First-principles data

1. diffusion of the pair of substitutional Al and a vacancy on Ti sites along the Σ5 (001) twist grain boundary in rock-salt TiN: r2SCAN meta-GGA (remark: not checked against measurements) E$_{seg}$ relative to the same defect in bulk TiN (negative = bound) -1.18 eV